Calculated properties

| formula | case | method | remark | result |
|---|---|---|---|---|
| interstitial H near the interface of amorphous HfO2 on amorphous InGaZn4O7 | 5.8 Å into the amorphous HfO2 from interface 2, bonded to 1 O at charge +1, bonded to 2 Hf at charge -1 | HSE06 hybrid DFT | one site in one model; a metastable level; this method missed its lab check | thermodynamic transition level ε(0/-1) relative to the valence band maximum of amorphous InGaZn$_{4}$O$_{7}$ 2.05 eV; CTL (0/-1) depth below the a-InGaZn$_{4}$O$_{7}$ CBM 0.42 eV; thermodynamic transition level ε(0/-1) relative to the valence band maximum of amorphous HfO$_{2}$ 1.90 eV; CTL (0/-1) depth below the a-HfO$_{2}$ CBM 3.65 eV |
| Zn-site Sn near the a-Al$_{2}$O$_{3}$/a-InGaZn$_{4}$O$_{7}$ interface | 0.3 Å into the a-InGaZn$_{4}$O$_{7}$ from interface 1 | TASK | one site in one model; a metastable level in HSE06; the glass itself may hold the carrier; the same calculation in HSE06 missed its lab check | thermodynamic transition level ε(+2/+1) relative to the valence band maximum of amorphous InGaZn$_{4}$O$_{7}$ 2.11 eV; thermodynamic transition level ε(+1/0) relative to the valence band maximum of amorphous InGaZn$_{4}$O$_{7}$ 1.57 eV |